First-principles data

## Sc<sub>4</sub>PSe<sub>2</sub>S in P2/m, neutral point defect V<sub>Sc</sub> (next to 2 P, 1 S and 3 Se), 32-atom supercell, referenced to the pure elements
DFT-r2SCAN results
formation energy: 2.02 eV

## CaOCl in C2/m, 2D slab, 2L
HSE06+D3 results
valence band maximum below the vacuum level: 8.43 eV

## Ba3Nb4O12 in Im-3m, Sr substituting for Ba, 1 in 6
HISS results
remark: doubtful
density of states N(E) averaged over approximately E<sub>F</sub> ± 0.4 eV: 0.147 states/eV per atom

## Ag<sub>5</sub>Al in P4/mmm, neutral point defect Ag<sub>Al</sub>, 24-site supercell
SG4 results
density of states N(E) averaged over approximately E<sub>F</sub> ± 0.4 eV: 0.296 states/eV per atom